First-principles data

| crystal | space group | system | method | remark | result | measured |
|---|---|---|---|---|---|---|
| MnRh | - | (110) slab, ca. 8 Å thick | PBEsol | - | work function 4.67 eV | - |
| PdSe2 | Pa-3 | (001) surface, 12.7 Å film | PBEsol | - | calculated band gap 0.00 eV | bulk PdSe2 (Pbca): band gap = 0.4 eV (thermal gap) |
| RbAgO | I4/mmm, no. 139 | Ag-site Co (Co_Ag), substitution level 1/12 | LDA | - | largest spin moment on one atom 1.758 μB | - |
| Ti | Fm-3m | - | rev-vdW-DF2 | - | density of states within about 0.4 eV of the Fermi level 1.639 states/eV per atom | - |
| CrSBr | Pmmn | sheet, 2 layers | PBE | - | largest spin moment on one atom 2.802 μB | - |
| Sc₂In | P6₃/mmc, no. 194 | (11-20)-oriented surface, slab thickness = 5.0 Å | PBEsol | - | work function 3.61 eV | - |
| ordered Ga₀.₄Al₀.₆P₀.₄As₀.₆ | Cm, no. 8 | Al-site Si (Si_Al) (site 3 of 3), 11.1% Si doping | PBEsol | - | lattice constant a 13.07 Å; lattice constant b 3.943 Å; lattice constant c 9.645 Å; mean distance from the doped site to its 4 nearest neighbours 2.359 Å; change in volume per atom -0.815 % | - |
| Zr₅ScVTe₂ | Amm2, no. 38 | - | PET-MAD-S 1.6 (machine-learned potential) | - | formation energy -0.52 eV/atom | - |
| lithium nitrate | R-3c, no. 167 | neutral vacancy on the N sublattice (V_N), cell size N_atoms = 40 | HSE06@PBE | doubtful | calculated widest gap near the Fermi level 3.243 eV | - |
| WMo₂S₆ | Cm, no. 8 | ultrathin sheet, thickness 1 layer | LDA | - | ionization potential 6.09 eV | - |
| NbWMo₂S₈ | P-6m2, no. 187 | - | optB88-vdW | - | volume 18.6 Å³/atom | - |
| IrCo₃Ru₂ | P-3m1, no. 164 | - | PET-OMat-S (machine-learned potential) | - | formation energy 0.13 eV/atom | - |
| epsilon-Cu3Sn | Pmmn | (100) surface, 4.3 Å film | PBE+D3(BJ) | - | work function 4.58 eV | - |
| SbAs₃ | R-3m, no. 166 | - | LAK | doubtful | density of states within about 0.4 eV of the Fermi level 0.126 states/eV per atom | - |
| ordered ScSbSe₀.₅Te₂.₅ | Cm, no. 8 | - | PBEsol | - | formation energy -0.61 eV/atom | - |
| GeSiO4 | Pmn21 | - | PBEsol | - | static dielectric constant 12.3 | - |
| BaMgSi | P4/nmm, no. 129 | (100)-oriented surface, slab thickness = 9.2 Å | rev-vdW-DF2 | - | density of states within about 0.2 eV of the Fermi level 0.260 states/eV per atom | - |
| AgCuAu₂Sn₂ | Immm, no. 71 | - | PET-OMat-S (machine-learned potential) | - | volume 19.8 Å³/atom | - |
| chromium tantalate | Cmmm, no. 65 | (100)-oriented surface, slab thickness = 9.7 Å | vdW-DF-C09 | doubtful: it includes the strain energy of another functional's geometry | surface energy 2.03 J/m2 | - |
| FeSi-type PtAl | - | (001)-oriented surface, slab thickness = 9.7 Å | PBE | doubtful: it includes the strain energy of another functional's geometry | surface energy 1.38 J/m2 | - |
| bcc tantalum metal | - | Hf substitutional (Hf_Ta), 1.85% Hf doping | r2SCAN | - | lattice constant a 3.312 Å; mean distance from the doped site to its 8 nearest neighbours 2.934 Å; change in volume per atom 0.339 % | - |
| ordered Na₁.₅Li₀.₅O | Pn-3m, no. 224 | - | LDA | doubtful | hole mass (harmonic mean over directions) 3.954 m_e | - |
| ordered In₀.₅Ga₀.₅Sb₀.₅As₀.₅ | P3m1, no. 156 | (11-20)-oriented surface, slab thickness = 8.7 Å | PBEsol | - | electron affinity 4.00 eV | - |
| rock-salt cesium iodide | - | (110)-oriented surface, slab thickness = 8.3 Å | PBEsol | - | electron affinity 1.68 eV | CsI (Pm-3m): electron affinity = 0.1 eV |